{"compound": "InBP2", "space_group": "P3m1", "method": "MACE-MPA-0 (machine-learned potential)", "volume [Å³/atom]": 18}
{"compound": "Fe3Ni3C2", "space_group": "C2", "system": "-4.5% uniaxial strain along [001]", "method": "PBEsol", "theoretical band gap [eV]": 0.0}
{"compound": "YAlO3", "space_group": "P3m1", "method": "PBEsol", "bulk modulus [GPa]": 100, "experiment": "YAlO3 (Pnma): bulk modulus 192 GPa"}
{"compound": "Sr2WReO6", "space_group": "Fm-3m", "method": "vdW-DF-C09", "remark": "doubtful: it includes the strain energy of another functional's geometry", "energy of formation [eV/atom]": -2.5}
{"compound": "Mg2HfGeO6", "space_group": "R3", "method": "MACE-MPA-0 (machine-learned potential)", "bulk modulus [GPa]": 150}
{"compound": "Fe12Pt3Pd", "space_group": "I4/mmm", "system": "-1% [001] uniaxial strain", "method": "PBEsol", "net moment [μB/atom]": 2.0}
{"compound": "PbSrTi2O6", "space_group": "P-6m2", "method": "BLYP", "theoretical band gap [eV]": 1.7, "experiment": "Pb0.5Sr0.5TiO3 (alloy): optical gap 3.55 eV (film)"}
{"compound": "In2GeHfO7", "space_group": "Cm", "method": "PBEsol", "volume [Å³/atom]": 14}
{"compound": "CsLiMoS4", "space_group": "F-43m", "method": "HSEsol", "theoretical smallest direct gap [eV]": 2.520}
{"compound": "V3C2F", "space_group": "P-4m2", "system": "under biaxial strain of -1.2% in the (001) plane", "method": "PBE", "density of states within about 0.2 eV of the Fermi level [states/eV per atom]": 0.834, "spin polarisation near the Fermi level [%]": 12.92, "largest spin moment on one atom [μB]": 0.605, "energy relative to the unstrained cell [meV/atom]": 3.374, "mean in-plane stress, positive in tension [GPa]": -3.841}
{"compound": "rocksalt magnesium sulphide", "system": "under biaxial strain of +0.75% in the (111) plane", "method": "HSE06@PBE", "theoretical band gap [eV]": 3.8}
{"compound": "Zn4TeSSe2", "space_group": "P3m1", "method": "r2SCAN+D3(BJ)", "theoretical band gap [eV]": 0.9}
{"compound": "PtAl2 (platinum dialuminide)", "space_group": "I4/mmm", "method": "PBEsol", "bulk modulus [GPa]": 157}
{"compound": "FeTaO2Se2", "space_group": "P2/m", "system": "+1.5% uniaxial strain along [001]", "method": "PBEsol", "density of states within about 0.4 eV of the Fermi level [states/eV per atom]": 0.522, "largest spin moment on one atom [μB]": 3.081, "energy relative to the unstrained cell [meV/atom]": 0.910, "uniaxial stress, positive in tension [GPa]": 1.294}
{"compound": "Cs2S (caesium sulfide)", "space_group": "Pnma", "method": "PBEsol", "remark": "doubtful", "hole mass (harmonic mean over directions) [m_e]": 1.728}
{"compound": "InTe (indium monotelluride)", "space_group": "P6_3/mmc", "method": "r2SCAN+D3(BJ)", "density of states within about 0.2 eV of the Fermi level [states/eV per atom]": 0.303, "mean Fermi velocity [10⁵ m/s]": 8.622, "energy relative to the R3m structure [meV/atom]": 70.31}
{"compound": "CdZnO2", "space_group": "Cm", "system": "under biaxial strain of -3% in the (001) plane", "method": "PBE", "volume [Å³/atom]": 14}
{"compound": "2H-silicon carbide", "space_group": "P6_3mc", "method": "PBEsol", "energy relative to the P3m1 structure [meV/atom]": 2.16}
{"compound": "MoSiC2", "space_group": "R3m", "method": "PET-MAD-S 1.6 (machine-learned potential)", "elastic constant C44 [GPa]": 83.31}
{"compound": "Fe2OSe", "space_group": "Cmmm", "system": "under biaxial strain of +1% in the (001) plane", "method": "PET-OMat-S (machine-learned potential)", "volume [Å³/atom]": 16}
{"compound": "RbAlPBr", "space_group": "Cc", "system": "constrained to the RbFePBr lattice", "method": "PBEsol", "mean distance to the nearest neighbour [Å]": 2.572, "mean distance from the Al site to its 2 nearest neighbours [Å]": 2.230}
{"compound": "Li3Te4TaO12", "space_group": "P1", "system": "(001) in-plane biaxial strain of -2.25%, no out-of-plane cell relaxation", "method": "HSE06@PBE", "theoretical smallest direct gap [eV]": 4.274}
{"compound": "GeSnS2Se2", "system": "isolated sheet, constrained to the ZrSnS2Se2 lattice", "method": "HSE06", "electron affinity [eV]": 5.6}
{"compound": "Mn5Re2O12", "space_group": "C2/m", "method": "PBE+U", "volume [Å³/atom]": 12}
{"compound": "InSe (indium monoselenide)", "system": "isolated sheet", "method": "PBEsol", "theoretical band gap [eV]": 1.7}
{"compound": "WAl4", "space_group": "I4/m", "system": "under biaxial strain of +2.4% in the (100) plane", "method": "WC", "theoretical band gap [eV]": 0.0}
{"compound": "WMo3N2", "space_group": "Imm2", "method": "PBEsol", "longest distance from W to its first shell of neighbours [Å]": 2.105}
{"compound": "WMoO6", "space_group": "I4/mmm", "system": "under biaxial strain of +1.5% in the (100) plane", "method": "PBEsol", "lattice constant c [Å]": 15.45, "density [g/cm³]": 5.588, "mean distance to the nearest neighbour [Å]": 1.876, "shortest distance from W to its first shell of neighbours [Å]": 1.848, "longest distance from W to its first shell of neighbours [Å]": 1.960, "strain normal to the (100) plane [%]": -1.167}
{"compound": "CdPbSSe", "space_group": "R3m", "system": "under biaxial strain of +1.5% in the (11-20) plane", "method": "PBEsol", "strain normal to the (11-20) plane [%]": -1.464}
{"compound": "SnSi3O8", "space_group": "C2/m", "method": "r2SCAN", "remark": "doubtful: it includes the strain energy of another functional's geometry", "energy of formation [eV/atom]": -2.6}
{"compound": "berndtite (tin(IV) sulfide)", "space_group": "P-3m1", "method": "optB88-vdW", "shear modulus (Hill average) [GPa]": 22.54, "Young's modulus (Hill average) [GPa]": 56.41, "elastic constant C11 [GPa]": 116.1, "elastic constant C12 [GPa]": 31.63, "elastic constant C13 [GPa]": 19.65}
{"compound": "ScAuGe", "space_group": "P63mc", "system": "+3% biaxial strain in the (11-20) plane", "method": "PBEsol", "remark": "doubtful: the average over energy may be far from the value at the Fermi level itself, and can even change the other way", "density of states within about 0.2 eV of the Fermi level [states/eV per atom]": 0.333}